Q: What does HSE06 give for a Si-for-Hf substitution complexed with an Y-for-Hf substitution in m-hafnium dioxide (charge 0, spin 1/2, about C1 symmetry, nucleus: O with 1 Si at 1.74 Å, 1 Hf at 2.24 Å and 1 Y at 2.77 Å, 2.13 Å from the atom with the most spin) (remark: a lower, rearranged state exists)?
A: The oxygen-17 hyperfine interaction tensor eigenvalue closest to zero is 6.91 MHz, the ¹⁷O HFC principal value Aii (second largest in magnitude) is 7.31 MHz, the ¹⁷O HFC principal value Aii (greatest in magnitude) is -220 MHz and the core-polarization contribution to the ¹⁷O isotropic hyperfine coupling constant is 64.7 MHz.

Task: estimate the HSE06 result for Cu on Y's site in cubic Y2O3 [Ia-3] (charge -1, spin 1/2, on the Y site with 6 O at a mean 2.28 Å, about C1 symmetry, nucleus: O with 1 Cu at 2.05 Å and 3 Y at 2.24 to 2.33 Å, 2.05 Å from the atom with the most spin).
Answer: oxygen-17 hyperfine interaction tensor eigenvalue closest to zero -11.5 MHz, ¹⁷O HFC principal value Aii (second largest in magnitude) -11.6 MHz, ¹⁷O HFC principal value Aii (greatest in magnitude) -34.9 MHz and core-polarization contribution to the ¹⁷O isotropic hyperfine coupling constant 5.66 MHz

Q: What does HSE06 give for an Au-for-Zr substitution in baddeleyite (zirconium oxide) (charge 0, spin 1/2, about C1 symmetry, nucleus: O with 3 Zr at 2.08 to 2.18 Å and 1 O at 2.38 Å, 2.38 Å from the atom with the most spin) (remark: this charge is never the stable one)?
A: The oxygen-17 hyperfine interaction tensor eigenvalue closest to zero is -5.88 MHz, the ¹⁷O HFC principal value Aii (second largest in magnitude) is -6.57 MHz, the ¹⁷O HFC principal value Aii (greatest in magnitude) is -91.3 MHz and the core-polarization contribution to the ¹⁷O isotropic hyperfine coupling constant is 24.1 MHz.

Task: estimate the HSE06 result for a Si-for-Hf substitution complexed with a native O interstitial in ordered Hf0.5Zr0.5O2 [Pc, no. 7] (polar orthorhombic phase, Hf and Zr in alternate (001) planes, charge +1, spin 1/2, about C1 symmetry, nucleus: O with 2 Zr at 2.11 to 2.29 Å and 2 Hf at 2.16 to 2.27 Å, 3.51 Å from the atom with the most spin) (remark: this charge is never the stable one).
Answer: oxygen-17 hyperfine interaction tensor eigenvalue closest to zero -2.51 MHz, ¹⁷O HFC principal value Aii (second largest in magnitude) -2.54 MHz, ¹⁷O HFC principal value Aii (greatest in magnitude) -15.8 MHz and core-polarization contribution to the ¹⁷O isotropic hyperfine coupling constant 3.55 MHz

Q: What does HSE06 give for an interstitial Ag atom in alpha-aluminium oxide [R-3c, no. 167] (charge +2, spin 1/2, about Ci symmetry, nucleus: O with 4 Al at 1.92 to 2.10 Å and 1 Ag at 2.07 Å, 2.07 Å from the atom with the most spin, mean of 4 alike)?
A: The oxygen-17 hyperfine interaction tensor eigenvalue closest to zero is -15.4 MHz, the ¹⁷O HFC principal value Aii (second largest in magnitude) is -15.6 MHz, the ¹⁷O HFC principal value Aii (greatest in magnitude) is -88.1 MHz and the core-polarization contribution to the ¹⁷O isotropic hyperfine coupling constant is 19.9 MHz.

Q: What does HSE06 give for Ga on Mg's site next to a vacancy of Mg in MgO [Fm-3m] (charge +2, spin 3/2, about C2v symmetry, nucleus: O with 6 Mg at 2.09 to 2.14 Å, 5.12 Å from the atom with the most spin, mean of 2 alike)?
A: The oxygen-17 hyperfine interaction tensor eigenvalue closest to zero is 1.10 MHz, the ¹⁷O HFC principal value Aii (second largest in magnitude) is 1.14 MHz, the ¹⁷O HFC principal value Aii (greatest in magnitude) is -4.46 MHz and the core-polarization contribution to the ¹⁷O isotropic hyperfine coupling constant is 1.51 MHz.

Q: What does HSE06 give for Cr on Ti's site in tetragonal SrTiO3 [I4/mcm] (charge -1, spin 3/2, about C1 symmetry, nucleus: O with 1 Ti at 1.87 Å, 1 Cr at 1.98 Å and 3 Sr at 2.67 to 2.76 Å, 1.98 Å from the atom with the most spin, mean of 3 alike) (remark: some of the distortion may be the host's own; its structure isn't quite that of the measured centre)?
A: The oxygen-17 hyperfine interaction tensor eigenvalue closest to zero is 2.37 MHz, the ¹⁷O HFC principal value Aii (second largest in magnitude) is 2.51 MHz, the ¹⁷O HFC principal value Aii (greatest in magnitude) is 4.66 MHz and the core-polarization contribution to the ¹⁷O isotropic hyperfine coupling constant is 0.01 MHz.

Task: estimate the HSE06 result for B on Si's site next to Ti on Hf's site in HfSiO4 [I41/amd] (charge 0, spin 1/2, about Cs symmetry, nucleus: O with 1 Si at 1.62 Å, 1 Hf at 2.09 Å and 1 Ti at 2.26 Å, 2.67 Å from the atom with the most spin, mean of 2 alike) (remark: a lower, rearranged state exists).
Answer: oxygen-17 hyperfine interaction tensor eigenvalue closest to zero -0.73 MHz, ¹⁷O HFC principal value Aii (second largest in magnitude) -0.91 MHz, ¹⁷O HFC principal value Aii (greatest in magnitude) -9.93 MHz and core-polarization contribution to the ¹⁷O isotropic hyperfine coupling constant 2.22 MHz

Task: estimate the HSE06 result for a Pd-for-Ga substitution in monoclinic gallia (charge 0, spin 1/2, on the Ga site with 6 O at a mean 2.00 Å, about C1 symmetry, nucleus: O with 3 Ga at 1.85 to 2.02 Å and 1 Pd at 2.23 Å, 2.23 Å from the atom with the most spin).
Answer: oxygen-17 hyperfine interaction tensor eigenvalue closest to zero -53.4 MHz, ¹⁷O HFC principal value Aii (second largest in magnitude) -53.5 MHz, ¹⁷O HFC principal value Aii (greatest in magnitude) -114 MHz and core-polarization contribution to the ¹⁷O isotropic hyperfine coupling constant 16.3 MHz